r2SCAN+rVV10//rev-vdW-DF2 predicts that Al(C2H5)2(2,4-pentanedionate) on RuAl(110) with Al/Ru termination (acac: acetylacetonate) (remark: the same calculation in rev-vdW-DF2 missed its lab check; the slab's lower magnetic state isn't used) has an E_ads (negative if bound) of -2.81 eV and a formation energy taking Al(s), CH4(g), H2O(g) and H2(g) as the reference states of 4.33 eV.
DD-PBE0 on HSE06 geometries gives Au on a lattice site paired with interstitial vanadium in Si (charge +2, spin 1, about C2v symmetry, nucleus: Au with 4 Si at 2.42 to 2.48 Å and 1 V at 2.75 Å, part of the defect, 2.75 Å from the atom with the most spin) (remark: transition-metal guests' couplings missed their lab check) an A_iso(¹⁹⁷Au) of 1.52 MHz and a b(¹⁹⁷Au) (A∥ = A_iso + 2b) of -2.80 MHz.
r2SCAN+rVV10 predicts that the band of the wag of CH2 bonded to C and S (mixed with the rock of CH3 bonded to C; one mode per cell) at the reacting site after the step EtSH → SEt* + H* (EtSH dissociates at a bond to H) on adsorbate-free Co(0001) (computational cell 0.8 nm² in area) (remark: not checked against measurements; the product may have lower forms) has an IR intensity per cell with the field normal to the surface of 12 km/mol.
r2SCAN meta-GGA gives the B-O pair (BGa–ON) in gallium nitride (GaN) (charge +1, Cs symmetry, local vibrational mode: the 8th highest of 10, in a phonon gap) (remark: its lab check passed, but had no case like this) a harmonic wavenumber of 431 1/cm and a harmonic vibrational frequency with the defect's ¹¹B replaced by ¹⁰B of 436 1/cm.
harmonic transition-state theory on optB88-vdW//rev-vdW-DF2 predicts that the reaction Al(Me-amd)I* → Al(Me-amd)* + I* on Al/Cu-terminated θ-CuAl2(101) (Me-amd: N,N'-dimethylacetamidinate) (remark: the same calculation in rev-vdW-DF2 missed its lab check on barriers) has a log10 k_fwd (s⁻¹) at 200 °C of 11.2, a log10 k_fwd (s⁻¹) at 300 °C of 11.7, a log10 k_fwd (s⁻¹) at 400 °C of 12.1 and a log10 of the backward rate constant in site⁻¹ s⁻¹ at 300 °C and unit coverages of 12.4.
r2SCAN on r2SCAN+rVV10 geometries gives a Cl atom (bonded to W) of intact adsorbed WCl5 on bare Mo(110) (coverage 0.89 per nm²) (remark: at best metastable, as a reacted form is lower) a Q_Bader of Cl (ground state) of -0.58 e.
DD-r2SCAN predicts that Ga-site Ti (TiGa) in gallium phosphide (GaP) (net magnetization 0 μB (q = +1), 1 μB (q = 0)) has a (+1/0) level relative to the valence band maximum of 0.67 eV and a (+1/0) level's depth below the conduction band minimum of 1.68 eV. When GaP (F-43m) is measured, the defect level above the valence band is 1 eV (for Ti, donor) and the defect level above the valence band is 1 eV (for Ti, donor, Ti3+/Ti4+, Ga site, capacitance spectroscopy).
r2SCAN meta-GGA gives polar Pca2₁ ZrO2 containing Sr on 6.25% of cation sites together with compensating O-site vacancies on 3.12% of O sites ((001)-oriented film at +2% epitaxial strain, biaxial, one Zr30Sr2O62 special quasirandom structure, uniform switching through the Pbcm phase, oxygen ions passing through the cation planes) (remark: not checked against measurements) a polarisation switching barrier of 138.9 meV per formula unit, a total energy change on polarization reversal with the dopant configuration frozen of 0.1 meV per formula unit and a Ps along c (ΔP/2) of 67.6 μC/cm².